First-principles data

trirubidium phosphide in P6$_{3}$/mmc was studied in MACE-MPA-0 (machine-learned potential), where its bulk modulus equals 14 GPa.

Sn3As2SeS5 in P1 (-1% biaxial strain in the (010) plane) was studied in PET-OMAD-S (machine-learned potential), where its lowest optical phonon at the zone centre (negative if imaginary) equals 41.27 cm⁻¹.